Calculated properties

rev-vdW-DF2 predicts that the MoOCl₃ + Al → MoOCl₂ + AlCl reaction with all species adsorbed on Mo(110) (remark: this method missed its lab check; the saddle is mainly another motion than the bond's breaking; further bonds break past the saddle) has an activation barrier with respect to the separately adsorbed reactants of 0.48 eV.